CoCrO4 in R-3, #148 was studied in r2SCAN+U+rVV10, where its shear modulus equals 6 GPa and its Young's modulus E equals 16 GPa.

Within r2SCAN+rVV10, Al5Si4C4N5 in Cmc21, #36 is found to have a shear modulus of 159 GPa and a Young's modulus E of 384 GPa.

1H-CaAlSi was studied in r²SCAN, where its shear modulus equals 43 GPa and its Young's modulus E equals 105 GPa.

Within r2SCAN+rVV10, Cs2O in Fd-3m, #227 is found to have a shear modulus of 7 GPa and a Young's modulus E of 17 GPa.